First-principles data

According to DFT-r2SCAN, Sc$_{4}$CoAu in C2/c has a heat of formation of -0.41 eV per atom.
According to DFT-r2SCAN, Suzuki phase Na$_{6}$CdCl$_{8}$ has an incompressibility of 23 GPa.